Calculated properties

* W(110) slab with a HCOO adsorbate layer, in-plane cell area 1.14 nm²: optB88-vdW//rev-vdW-DF2 (remark: a forced packing, past saturation) adsorbate formation energy, averaged over all adsorbates at 9.7/nm², with respect to H₂O(g), CH₄(g) and H₂(g) 0.41 eV, adsorbate formation energy, averaged over all adsorbates at 10.5/nm², with respect to H₂O(g), CH₄(g) and H₂(g) 0.66 eV, adsorbate formation energy, averaged over all adsorbates at 11.4/nm², with respect to H₂O(g), CH₄(g) and H₂(g) 1.00 eV
* SiCl-covered Si-terminated NiSi₂(111), in-plane cell area 1.15 nm²: rev-vdW-DF2 (remark: not checked against measurements) adsorbate formation energy, averaged over all adsorbates at 0.9/nm², with respect to SiH₄(g), HCl(g) and H₂(g) -0.87 eV, adsorbate formation energy, averaged over all adsorbates at 3.5/nm², with respect to SiH₄(g), HCl(g) and H₂(g) -1.22 eV, adsorbate formation energy, averaged over all adsorbates at 5.2/nm², with respect to SiH₄(g), HCl(g) and H₂(g) -1.25 eV, adsorbate formation energy, averaged over all adsorbates at 10.4/nm², with respect to SiH₄(g), HCl(g) and H₂(g) -0.89 eV
* atomic F adlayer on N-terminated ε-TaN(101̄1), in-plane cell area 1.12 nm²: rev-vdW-DF2 (remark: not checked against measurements; the surface itself rearranges) average formation energy per adsorbate at a coverage of 14.3 nm⁻², relative to gas-phase F₂ -4.05 eV
* an adlayer of atomic O on Al/Ni-terminated NiAl(110), 0.94 nm² cell: r2SCAN+rVV10//rev-vdW-DF2 (remark: not checked against measurements) average formation energy per adsorbate at a coverage of 1.1 nm⁻², relative to gas-phase O₂ -3.32 eV, average formation energy per adsorbate at a coverage of 4.3 nm⁻², relative to gas-phase O₂ -3.70 eV, average formation energy per adsorbate at a coverage of 8.5 nm⁻², relative to gas-phase O₂ -3.69 eV
* Si-terminated C49-TiSi₂(021) (unit cell with a < c < b) with an adsorbed layer of CH₃C, in-plane cell area 1.36 nm²: r2SCAN+rVV10//rev-vdW-DF2 (remark: not checked against measurements) integral formation energy per adsorbate at 0.7 nm⁻², CH₄(g)/H₂(g) references 1.54 eV, integral formation energy per adsorbate at 3.7 nm⁻², CH₄(g)/H₂(g) references 1.52 eV, integral formation energy per adsorbate at 5.2 nm⁻², CH₄(g)/H₂(g) references 1.79 eV, integral formation energy per adsorbate at 7.4 nm⁻², CH₄(g)/H₂(g) references 2.08 eV, integral formation energy per adsorbate at 8.1 nm⁻², CH₄(g)/H₂(g) references 2.28 eV
* CN adlayer on the Si-terminated ZrSi₂(021) surface (c < a < b), in-plane cell area 0.92 nm²: r2SCAN+rVV10//rev-vdW-DF2 (remark: not checked against measurements; the surface itself rearranges; may be far too high, as forms that rebuild the surface were set aside) adsorbate formation energy, averaged over all adsorbates at 15.3/nm², with respect to CH₄(g), NH₃(g) and H₂(g) 2.64 eV
* an adlayer of CH3C on Si-terminated TiSi(210) (axes b < c < a), 0.97 nm² cell: r2SCAN+rVV10//rev-vdW-DF2 (remark: not checked against measurements) integral formation energy per adsorbate at 1.0 nm⁻², CH₄(g)/H₂(g) references 1.85 eV, integral formation energy per adsorbate at 2.1 nm⁻², CH₄(g)/H₂(g) references 1.86 eV, integral formation energy per adsorbate at 3.1 nm⁻², CH₄(g)/H₂(g) references 1.86 eV, integral formation energy per adsorbate at 4.1 nm⁻², CH₄(g)/H₂(g) references 1.86 eV, integral formation energy per adsorbate at 5.1 nm⁻², CH₄(g)/H₂(g) references 2.00 eV, integral formation energy per adsorbate at 6.2 nm⁻², CH₄(g)/H₂(g) references 2.08 eV
* adsorbate layer of CH₂CHCH₂ on Si-terminated RhSi(011) with the MnP structure (axes c > a > b), in-plane cell area 1.58 nm²: r2SCAN+rVV10//rev-vdW-DF2 (remark: not checked against measurements; a forced packing, past saturation) integral formation energy per adsorbate at 8.2 nm⁻², CH₄(g)/H₂(g) references 3.85 eV